Computed values

When La2InSe (No. 63) is calculated with r²SCAN+rVV10, the average Bader volume per La atom is 25.8 Å^3, the average Bader volume per In atom is 35.2 Å^3 and the average Bader volume per Se atom is 35.1 Å^3.
When Ca5Se4S (No. 71) is calculated with r²SCAN+rVV10, the average Bader volume per Ca atom is 13.6 Å^3, the average Bader volume per Se atom is 37.3 Å^3 and the average Bader volume per S atom is 34.3 Å^3.
We ran r²SCAN on FrY2F7 (No. 65) and found that its average Bader volume per Fr atom is 39.0 Å^3, its average Bader volume per Y atom is 12.1 Å^3 and its average Bader volume per F atom is 16.4 Å^3.
When K2BiPuO6 (No. 225) is calculated with r²SCAN+U, the average Bader volume per K atom is 18.7 Å^3, the average Bader volume per Bi atom is 16.6 Å^3, the average Bader volume per Pu atom is 13.1 Å^3 and the average Bader volume per O atom is 15.4 Å^3.
We ran r²SCAN+rVV10 on HfGe2F8 (C2/m) and found that its average Bader volume per Hf atom is 9.8 Å^3, its average Bader volume per Ge atom is 17.1 Å^3 and its average Bader volume per F atom is 15.0 Å^3.
We ran r²SCAN on Pd3Au4Zn2 (No. 12) and found that its average Bader volume per Pd atom is 15.7 Å^3, its average Bader volume per Au atom is 19.1 Å^3 and its average Bader volume per Zn atom is 11.9 Å^3.
We ran r²SCAN+U on Ra2NbMoO6 (No. 225) and found that its average Bader volume per Ra atom is 23.7 Å^3, its average Bader volume per Nb atom is 9.0 Å^3, its average Bader volume per Mo atom is 12.1 Å^3 and its average Bader volume per O atom is 12.6 Å^3.
We ran r²SCAN+U+rVV10 on NaMn5Cl12 (No. 12) and found that its average Bader volume per Na atom is 8.6 Å^3, its average Bader volume per Mn atom is 10.9 Å^3 and its average Bader volume per Cl atom is 29.1 Å^3.
We ran r²SCAN on Ta3V3Pt2 (No. 155) and found that its average Bader volume per Ta atom is 15.4 Å^3, its average Bader volume per V atom is 11.0 Å^3 and its average Bader volume per Pt atom is 22.8 Å^3.
When TlFeHfS3 (No. 63) is calculated with r²SCAN, the average Bader volume per Tl atom is 28.3 Å^3, the average Bader volume per Fe atom is 12.1 Å^3, the average Bader volume per Hf atom is 12.5 Å^3 and the average Bader volume per S atom is 25.5 Å^3.
When C6H16Br4N2Pb (P21/c) is calculated with r²SCAN+rVV10, the average Bader volume per N atom is 12.8 Å^3, the average Bader volume per H atom is 5.6 Å^3, the average Bader volume per Pb atom is 24.7 Å^3, the average Bader volume per C atom is 10.5 Å^3 and the average Bader volume per Br atom is 41.9 Å^3.
When V3Ni4P4 (No. 6) is calculated with r²SCAN, the average Bader volume per V atom is 9.4 Å^3, the average Bader volume per Ni atom is 10.9 Å^3 and the average Bader volume per P atom is 16.0 Å^3.